Computed values

Formula & Space group & Theory & Result \\
\hline
CuZn$_2$Au$_3$Si$_2$Te$_8$ & P$\bar{4}$ & r2SCAN & r2SCAN BTE mean free path Λ$_{50}$ at 50% thermal conductivity accumulation at 300 K 4.1 nm; lattice contribution to the thermal conductivity at 300 K (directional average, single isotope per element, r2SCAN + BTE) 0.36 W/m·K; four-phonon scattering fraction for heat-carrying modes at 300 K from the Boltzmann transport equation with r2SCAN 24.5 % \\
Pt6AsS11 & P2/m & r2SCAN & r2SCAN BTE mean free path Λ$_{50}$ at 50% thermal conductivity accumulation at 300 K 109.7 nm; four-phonon scattering fraction for heat-carrying modes at 300 K from the Boltzmann transport equation with r2SCAN 5.0 % \\